DFT results

O adsorbed on monolayer Ir on V/Pd(111) | PET-MAD (a learned potential) | O adsorption energy at 1/4 ML -2.19 eV | O adsorption energy from 1/4 to 1/2 ML -1.88 eV | O adsorption energy from 1/2 to 1 ML -0.738 eV | upright O vibration at 1/4 ML 481 cm⁻¹
oxygen on Pt(111) at +2.5% strain | the mean of r2SCAN and BEEF-vdW | O adsorption energy at 1/4 ML -1.30 eV | O adsorption energy from 1/4 to 1/2 ML -0.859 eV | O adsorption energy from 1/2 to 1 ML 0.17 eV | upright O vibration at 1/4 ML 425 cm⁻¹ | energy of swapping the top two layers under oxygen 0.00 eV/atom
oxygen on a monolayer of Pt on Ir on Os(0001) at +2.7% strain | PET-MAD (a learned potential) | O adsorption energy at 1/4 ML -1.99 eV | O adsorption energy from 1/4 to 1/2 ML -1.38 eV | O adsorption energy from 1/2 to 1 ML -0.308 eV | upright O vibration at 1/4 ML 439 cm⁻¹
oxygen on the (0001) face of ruthenium | BEEF-vdW (Quantum ESPRESSO) | O adsorption energy at 1/4 ML -2.74 eV | O adsorption energy from 1/4 to 1/2 ML -2.16 eV | O adsorption energy from 1/2 to 1 ML -1.59 eV | change in work function at 1/4 ML 0.36 eV | upright O vibration at 1/4 ML 472 cm⁻¹
O-covered Re(0001) under a strain of -2% | BEEF-vdW (Quantum ESPRESSO) | O adsorption energy at 1/4 ML -3.41 eV | O adsorption energy from 1/4 to 1/2 ML -3.33 eV | change in work function at 1/4 ML 0.25 eV | upright O vibration at 1/4 ML 533 cm⁻¹
O adlayer on a monolayer Al film on the Ag(111) substrate | RPA (VASP) | O adsorption energy at 1/4 ML -4.20 eV | O adsorption energy from 1/4 to 1/2 ML -5.12 eV | O adsorption energy from 1/2 to 1 ML -5.93 eV
O_ads on Pt(111) covered with one monolayer of Re (strain = -2%) | PET-MAD (a learned potential) | O adsorption energy at 1/4 ML -4.38 eV | O adsorption energy from 1/4 to 1/2 ML -4.16 eV | O adsorption energy from 1/2 to 1 ML -3.78 eV | upright O vibration at 1/4 ML 498 cm⁻¹
O-covered Sr(111) under a strain of +0.5% | PET-MAD (a learned potential) | O adsorption energy at 1/4 ML -6.63 eV | O adsorption energy from 1/4 to 1/2 ML -6.37 eV | O adsorption energy from 1/2 to 1 ML -5.95 eV | upright O vibration at 1/4 ML 233 cm⁻¹
oxygen on +0.6%-strained Ti_ML/Ir/Pt(111) | r2SCAN (VASP, four layers) | O adsorption energy at 1/4 ML -6.98 eV | change in work function at 1/4 ML 0.15 eV
oxygen on Ir(111) at +0.8% strain | the mean of r2SCAN and BEEF-vdW | O adsorption energy at 1/4 ML -1.64 eV | O adsorption energy from 1/4 to 1/2 ML -1.35 eV | O adsorption energy from 1/2 to 1 ML -0.465 eV | change in work function at 1/4 ML 0.19 eV | upright O vibration at 1/4 ML 472 cm⁻¹ | energy of swapping the top two layers under oxygen 0.00 eV/atom
O adsorbed on monolayer Rh on Os/Pt(111) | RPA (VASP) | O adsorption energy at 1/4 ML -1.87 eV | O adsorption energy from 1/4 to 1/2 ML -1.14 eV | O adsorption energy from 1/2 to 1 ML -0.504 eV
oxygen on V(110) at -3% strain | PET-MAD (a learned potential) | O adsorption energy at 1/4 ML -6.42 eV | O adsorption energy from 1/4 to 1/2 ML -5.48 eV | O adsorption energy from 1/2 to 1 ML -4.36 eV | upright O vibration at 1/4 ML 548 cm⁻¹
oxygen on a monolayer of Pt on Ir on Pt(111) at +0.5% strain | RPA (GPAW, cutoff ev: 380, free layers: 2, layers: 4) | O adsorption energy at 1/4 ML -1.05 eV | O adsorption energy from 1/4 to 1/2 ML -0.591 eV | O adsorption energy from 1/2 to 1 ML 0.234 eV
oxygen on a monolayer of Re on Cu on Re(0001) at -3% strain | PET-MAD (a learned potential) | O adsorption energy at 1/4 ML -5.00 eV | O adsorption energy from 1/4 to 1/2 ML -4.29 eV | O adsorption energy from 1/2 to 1 ML -4.03 eV | upright O vibration at 1/4 ML 557 cm⁻¹
O_ads on Pt(111) covered with one monolayer of Ti (strain = +1%) | PET-MAD (a learned potential) | O adsorption energy at 1/4 ML -6.74 eV | O adsorption energy from 1/4 to 1/2 ML -6.71 eV | O adsorption energy from 1/2 to 1 ML -6.01 eV | upright O vibration at 1/4 ML 499 cm⁻¹
O adlayer on a monolayer Zr film on the Hf(0001) substrate | the mean of r2SCAN and BEEF-vdW | O adsorption energy at 1/4 ML -5.89 eV | O adsorption energy from 1/4 to 1/2 ML -5.74 eV | O adsorption energy from 1/2 to 1 ML -5.07 eV | change in work function at 1/4 ML -0.20 eV | upright O vibration at 1/4 ML 426 cm⁻¹ | energy of swapping the top two layers under oxygen -0.053 eV/atom
O-covered Ag(111) under a strain of -1% | BEEF-vdW (Quantum ESPRESSO, free layers: 2, k points: 12, layers: 4) | O adsorption energy at 1/4 ML -0.206 eV | change in work function at 1/4 ML 1.33 eV
O-covered Ni(111) under a strain of +4.85% | PET-MAD (a learned potential) | O adsorption energy at 1/4 ML -3.79 eV | O adsorption energy from 1/4 to 1/2 ML -3.07 eV | O adsorption energy from 1/2 to 1 ML -1.56 eV | upright O vibration at 1/4 ML 485 cm⁻¹
O-covered Hf(0001) under a strain of +3% | PET-MAD (a learned potential) | O adsorption energy at 1/4 ML -7.51 eV | O adsorption energy from 1/4 to 1/2 ML -7.06 eV | O adsorption energy from 1/2 to 1 ML -6.54 eV | upright O vibration at 1/4 ML 460 cm⁻¹
O-covered Pd(111) under a strain of -1.3% | the mean of r2SCAN and BEEF-vdW | O adsorption energy at 1/4 ML -1.31 eV | O adsorption energy from 1/4 to 1/2 ML -0.505 eV | O adsorption energy from 1/2 to 1 ML 0.835 eV | upright O vibration at 1/4 ML 459 cm⁻¹ | energy of swapping the top two layers under oxygen 0.00 eV/atom
oxygen on a monolayer of Re on Zn on Pd(111) at -2% strain | r2SCAN (our DFT code) | O adsorption energy at 1/4 ML -3.62 eV | O adsorption energy from 1/4 to 1/2 ML -3.59 eV | O adsorption energy from 1/2 to 1 ML -3.34 eV | upright O vibration at 1/4 ML 574 cm⁻¹
oxygen on Zr(0001) at -1.3% strain | PET-MAD (a learned potential) | O adsorption energy at 1/4 ML -7.07 eV | O adsorption energy from 1/4 to 1/2 ML -6.71 eV | O adsorption energy from 1/2 to 1 ML -6.57 eV | upright O vibration at 1/4 ML 456 cm⁻¹
oxygen on two atomic layers of zinc supported on the (111) face of rhodium | PET-MAD (a learned potential) | O adsorption energy at 1/4 ML -3.00 eV | O adsorption energy from 1/4 to 1/2 ML -2.71 eV | O adsorption energy from 1/2 to 1 ML -0.233 eV | upright O vibration at 1/4 ML 375 cm⁻¹
oxygen on a monolayer of Pt on Os(0001) | PET-MAD (a learned potential) | O adsorption energy at 1/4 ML -1.77 eV | O adsorption energy from 1/4 to 1/2 ML -0.959 eV | O adsorption energy from 1/2 to 1 ML 0.0905 eV | upright O vibration at 1/4 ML 420 cm⁻¹